Computed values

amorphous In-Ga-Zn-O (In:Ga:Zn = 1:4:1), Zn atom (bonded to 4 O; 3.80 Å from the defect) at an O vacancy holding two H (charge +2; as one H on metal and a hydroxyl; the missing O was bonded to 3 Ga; nearest metals Ga at 1.5 Å, Zn at 2.9 Å, Ga at 3.0 Å, Ga at 3.0 Å and Ga at 3.0 Å)
functional: HSE06 on r2SCAN geometries
remark: such values missed their lab check; a learned potential made the glass; includes a lasting rearrangement of the glass
zinc-67 quadrupolar coupling C_Q: -21.8 MHz

VN [P6̄m2], silver diffusion via vacancies, occupying the V lattice site, associated with a missing V atom
functional: r2SCAN
remark: a structure wasn't relaxed in its final electronic state
net Bader charge of the Ag atom in the transition state: 0.52 e
μ(Ag) at the transition state: 0.02 Bohr magnetons
relaxation volume ΔV_rel at the transition state: 7.3 Å3
d_min(Ag-N) at the TS: 2.18 Å
d_min(Ag-V) at the TS: 2.62 Å

amorphous In-Ga-Zn oxide (In:Ga:Zn = 3:2:1), O atom (neighbours Ga at 1.88 Å (which has 4 O), Ga at 1.90 Å (5 O), In at 2.41 Å (6 O), In at 2.43 Å (5 O); 2.47 Å from the defect) at interstitial H (charge -1; as H on metal; nearest metals In at 1.8 Å, Ga at 1.9 Å, Ga at 2.3 Å, In at 2.6 Å and Ga at 3.7 Å)
functional: HSE06 on r2SCAN geometries
remark: such values missed their lab check; a learned potential made the glass; usually not the lowest form at this charge; includes a lasting rearrangement of the glass
NQCC C_Q for ¹⁷O: 3.73 MHz
EFG asymmetry parameter η: 0.27

bare GaAs(110) surface, neutral S atom on As's site, 1.35 nm² supercell
functional: HSE06-D3(BJ)//r2SCAN+rVV10
remark: r2SCAN+rVV10 missed its lab check; its electronic state is in doubt; may include the trapping of the dopant's carrier
total-energy difference E_surface layer − E_6th layer: -1.03 eV
subsurface segregation energy from layer 6 to layer 2, negative if favored: -0.48 eV
segregation energy, 6th atomic layer → 3rd atomic layer (negative = favourable): -0.27 eV
energy of the atom in the fourth layer relative to the sixth layer: -0.24 eV

a-In-Ga-O (cation ratio In:Ga = 2:1), O atom (bonded to 3 In; 2.36 Å from the defect) at interstitial H (charge -1; as H on metal; nearest metals In at 1.9 Å, In at 2.0 Å, In at 2.3 Å, Ga at 3.2 Å and In at 3.3 Å)
functional: HSE06 on r2SCAN geometries
remark: such values missed their lab check; a learned potential made the glass; usually not the lowest form at this charge; the sign means little, as η is near 1
NQCC C_Q for ¹⁷O: -3.96 MHz

amorphous In-Ga-Zn oxide (In:Ga:Zn = 2:1:3), O atom (neighbours Ga at 1.87 Å (which has 4 O), Zn at 2.03 Å (4 O), In at 2.06 Å (3 O), Zn at 2.17 Å (4 O); 3.27 Å from the defect) at an O vacancy (charge +2; the missing O was bonded to 2 In and 2 Zn; nearest metals In at 2.4 Å, In at 2.4 Å, Zn at 2.6 Å, Zn at 3.4 Å and Zn at 3.5 Å), 1 eV broadening, energy scale calibrated to ZnO's measured peak
functional: r2SCAN with half a core hole
remark: such values missed their lab check; a learned potential made the glass
onset energy of the oxygen K-edge NEXAFS spectrum at the 0.25 Mb level: 530.84 eV
E_centroid (O K-edge XAS, 528–548 eV): 538.79 eV
oxygen K-edge absorption peak energy (1st of 2 peaks): 537.5 eV
energy of the 2nd of 2 peaks in the O K-edge XANES: 540.9 eV

aqueous cleavage of the Si-Ge bond of SiH2-Ge on an edge of a ten-atom cage cut from silicon and capped with H, as on a (100) face, with Si elsewhere (a cluster model of SiGe) by F⁻, associative pathway, 3 additional explicit waters, etchant concentration 1 mol/L
functional: LC-ωPBE-D3(BJ)/SMD//B3LYP-D4
remark: this method missed its lab check; no saddle was found, so a constrained structure stands in for it
free energy of the second transition state (Si–Ge bond breaking) relative to the isolated reactants at 25 °C: 94.7 kJ mol⁻¹

reaction Al(iPr-amd)(C2H5)2* → Al(C2H5)2* + iPr-amd* on Al/Cu-terminated η2-CuAl(001) (axes b < c < a), iPr-amd: N,N'-diisopropylacetamidinate
functional: rev-vdW-DF2
remark: this method puts whole depositions too far uphill
Δ_rE for separately adsorbed species: -0.57 eV

gas-phase protolysis Cu(hfac)(vtms) + HI → Cu(vtms)I + Hhfac, Hhfac: hexafluoroacetylacetone (enol), hfac: hexafluoroacetylacetonate, vtms: vinyltrimethylsilane, SiC5H12
functional: transition-state theory with Eckart tunneling on ωB97M-V//ωB97X-D3(BJ)
remark: this method missed its lab check on rates
base-10 logarithm of the limiting high-pressure rate constant k_∞ in cm³ molecule⁻¹ s⁻¹ at 100 °C: -15.5
base-10 logarithm of the limiting high-pressure rate constant k_∞ in cm³ molecule⁻¹ s⁻¹ at 200 °C: -15.2
base-10 logarithm of the limiting high-pressure rate constant k_∞ in cm³ molecule⁻¹ s⁻¹ at 300 °C: -15.0
base-10 logarithm of the limiting high-pressure rate constant k_∞ in cm³ molecule⁻¹ s⁻¹ at 400 °C: -14.8

α-cristobalite SiO₂(101) surface with 4.9 single silanol groups per nm², O atom (in C4H10InO3; bonded to O and C) of the adsorbed product of the step O-InEt2* + O3 → O-InEt(OOOEt)* (earlier: InEt3 binds at O-H and loses Et as C2H6), coverage 0.61 × 10¹⁴ cm⁻²
functional: PBEsol ΔSCF on r2SCAN+rVV10 geometries
remark: not checked against measurements; the product may have lower forms
O 1s core-electron binding energy shift (ΔCEBE) relative to O bound to O in an isolated O₃ molecule: -2.39 eV

CoSi [P2₁3], freestanding (100) thin film (t = 1.1 nm), 20 atomic layers thick, Co/Si termination on both sides, each cut 0.87 Å above the adjacent Co/Si layer, ordered N adsorption on the top side at a coverage of 5.2 atoms/nm²
functional: RPBE on rescaled r2SCAN geometries
remark: this method missed its lab check on elements' work functions
(Φ_top + Φ_bottom)/2: 5.00 eV

hydroxylated monoclinic-phase HfO₂(1̄11) at 2.3 terminal plus 2.3 bridging OH per nm², reaction O-GaMe2* + H2O → O-GaMe(OH)* + CH4 (co-reactant's ligand exchange; following O-H* + GaMe3 → O-GaMe2* + CH4; the grafted Ga is bonded to one O and one OH of the surface), cell area 1.31 nm²
functional: transition-state theory on rev-vdW-DF2//r2SCAN+rVV10
remark: r2SCAN+rVV10 missed its lab check on barriers; a higher saddle may lie on the way; the barrier may be largely the molecule's release from another site
decadic logarithm of the rate of passage over the barrier (s⁻¹ per empty site) starting from gas at 1 Torr and 300 °C: 2.2
decadic logarithm of the rate of passage over the barrier (s⁻¹ per empty site) starting from gas at 1 Torr and 400 °C: 2.2
log10(k/s⁻¹) from the adsorbed state at 100 °C: -2.5
log10(k/s⁻¹) from the adsorbed state at 200 °C: 0.6
log10(k/s⁻¹) from the adsorbed state at 300 °C: 2.7
log10(k/s⁻¹) from the adsorbed state at 400 °C: 4.1

non-crystalline InGaZnO₄, O atom (bonded to 2 In, 1 Ga and 1 Zn; 3.23 Å from the defect) at interstitial H (charge +1; as a hydroxyl; nearest metals Ga at 2.6 Å, In at 2.7 Å, In at 2.7 Å, Ga at 3.0 Å and Zn at 3.4 Å)
functional: HSE06 on r2SCAN geometries
remark: such values missed their lab check; a learned potential made the glass; includes a lasting rearrangement of the glass
NQCC C_Q for ¹⁷O: -2.85 MHz

non-crystalline HfO₂ on top of a single MoS₂ monolayer, O atom (bonded to 4 Hf at 2.06 to 2.44 Å; 4.2 Å from the defect's centre; 4.0 Å into the amorphous HfO2 from the other interface) at an O vacancy (charge +2; 6.1 Å into the amorphous HfO2 from the interface) in a stack
functional: r2SCAN ΔSCF on HSE06+D3(BJ) geometries
remark: atoms' shifts narrowly missed their lab check; one small model of the interface; includes a wider rearrangement of the stack
O 1s core-level shift (CLS) referenced to the same atom in the defect-free cell: 0.86 eV

reaction Ni(iPr-amd)2* → Ni(iPr-amd)* + iPr-amd* on Al-terminated NiAl(100), iPr-amd: N,N'-diisopropylacetamidinate
functional: harmonic transition-state theory on r2SCAN+rVV10//rev-vdW-DF2
remark: the same calculation in rev-vdW-DF2 missed its lab check on barriers; the path may rise further; only an estimate, as no saddle converged
log10 of the reverse rate constant in s⁻¹ at 300 °C, per site at unit coverages: -42.8
log10 of the reactive sticking coefficient at 300 °C: -0.7

Si on Hf's site near the interface of monoclinic HfO2(001) on amorphous SiO2, interface 2 + 0.4 Å into m-HfO₂, 7 oxygen neighbours
functional: TASK
remark: one site in one model; a metastable level in HSE06; includes a wider rearrangement of the stack; not converged with the cell's size; the same calculation in HSE06 missed its lab check
E_t − E_V (-1/-2, m-HfO₂): 5.21 eV

pristine rutile SnO₂(110) after adsorption of 0.8 HBr/nm², 1.29 nm² supercell
functional: RPBE//r2SCAN+rVV10
remark: sensitive to the slab's thickness
ΔV_vac relative to the unmodified surface, referenced to the bulk-like potential in the slab interior: -0.02 eV

amorphous In-Ga-Zn-O (In:Ga:Zn = 3:1:2), Ga atom (bonded to 4 O; to 5 O without the defect; 2.18 Å from the defect) at an O vacancy with one H 2.8 Å away (charge -1; as H on metal; the missing O was bonded to 2 In, 1 Ga and 1 Zn; the metals nearest to the vacant site are In at 1.5 Å, In at 2.1 Å, Zn at 2.2 Å, Ga at 2.2 Å and Ga at 3.4 Å)
functional: LAK on r2SCAN geometries
remark: such values missed their lab check; a learned potential made the glass; metals trap two of the electrons, and in HSE06 such forms are almost never as stable as charge +1
⁷¹Ga quadrupolar coupling constant C_Q: 13.3 MHz

interstitially incorporated In in amorphous Cu₅₀Ta₅₀, initial guess: largest voids, structure relaxed, mean across sites
functional: PBEsol on r2SCAN geometries
remark: not checked against measurements; a learned potential made the glass
incorporation energy with respect to bulk In: 0.89 eV
saddle-point solution energy of the lowest-barrier hop vs. bulk In: 1.98 eV

Ni/Al(100) (single adatom)
functional: PBEsol
remark: the same calculation in r2SCAN+rVV10 missed its lab check on metal adatoms; the adatom is metastable, as it's lower once it enters or rearranges the surface
adatom adsorption energy E_ads (gas-phase atom as zero, negative if bound): -6.091 eV

reaction Ni(CH2CHCH2)(Cp)* → Ni(CH2CHCH)(Cp)* + H* on Ni-terminated δ-Ni2Si(100) (axes b < a < c) precovered with 13.4 Si per nm², supercell area of 1.05 nm²
functional: rev-vdW-DF2
remark: this method missed its lab check on clean surfaces' barriers; the surface itself rearranges; it binds differently on the clean surface
ΔE_TS relative to the clean surface (gas-phase reference for both): 2.13 eV

bimolecular gas-phase exchange CrO₂Cl₂ + SiH₂I₂ → CrO₂ClI + SiH₂ClI
functional: ωB97M-V//ωB97X-D3(BJ)
remark: not checked against measurements
ΔH‡(298 K) relative to separated reactants on the singlet surface: 101.3 kJ mol⁻¹

bare (110) face of InP, intact adsorbed HfCp(NMe2)3, coverage 0.68 × 10¹⁴ cm⁻²
functional: r2SCAN on r2SCAN+rVV10 geometries
vacuum-level shift upon adsorption (vs. the adsorbate-free surface): -1.14 eV

one tin atom incorporated on the titanium sublattice of Ti₅Si₃ at 1.1 Å below the Si/Ti-terminated (0001) face
functional: rev-vdW-DF2
remark: this method missed its lab check on pure metals; metastable, as a structure with a displaced host atom lies over 1 eV lower
substitution energy E_sub (Sn from solid α-Sn, Ti to solid Ti): 2.11 eV
energy of segregation from the corresponding site 3.8 Å deep to this site (negative if favorable): -0.61 eV